First-principles data

| crystal | space group | system | method | result |
|---|---|---|---|---|
| Cu2NiTeO6 | Ibca, No. 73 | temperature: 300 | r2SCAN+U | four-phonon contribution to the total scattering rate of heat-carrying phonons at 300 K (BTE, r2SCAN+U) 15.8 %; MFP above which phonons contribute half of κL at 300 K from the Boltzmann transport equation with r²SCAN+U 4.2 nm; Δκ_lat/κ_lat on full isotopic enrichment of every element (r2SCAN+U, 300 K) 0.2 % |
| CoGa2O4 | Fd-3m | temperature: 300 | r2SCAN+U | four-phonon contribution to the total scattering rate of heat-carrying phonons at 300 K (BTE, r2SCAN+U) 3.3 %; MFP above which phonons contribute half of κL at 300 K from the Boltzmann transport equation with r²SCAN+U 183.2 nm |
| BaCoO2 | P3121, No. 152 | - | r2SCAN+U+rVV10 | four-phonon contribution to the total scattering rate of heat-carrying phonons at 300 K (BTE, r2SCAN+U) 11.7 %; MFP above which phonons contribute half of κL at 300 K from the Boltzmann transport equation with r²SCAN+U 37.5 nm; increase in lattice thermal conductivity on full isotopic purification at 300 K (dispersion-corrected r2SCAN+U) 0.14 % |